Calculated properties

When tetragonal CuGaV2 in #123 is calculated with AM05, the volume is 12.6 A^3/atom. We ran DFT-r2SCAN on monoclinic Ga2In2PSb3 in #8 (P = 3 GPa) and found that its volume is 28.0 A^3/atom. We ran DFT-PBEsol on cubic AgCa2Ga in #225 and found that its volume is 23.9 A^3/atom. We ran DFT-HSE06 on hexagonal AlPdTi in #189 and found that its volume is 15.5 A^3/atom. We ran DFT-r2SCAN on orthorhombic FeNiPt2 in #65 and found that its volume is 13.5 A^3/atom. When KRhTe2 in P-3m1 is calculated with SCAN+rVV10, the volume is 27.5 A^3/atom. We ran MACE-MPA-0 (machine-learned potential) on trigonal C4SiTaZr2 in #156 and found that its volume is 14.5 A^3/atom. We ran vdW-DF3-opt1 on hexagonal Kr (krypton) in #194 (P = 1 GPa) and found that its volume is 37.0 A^3/atom.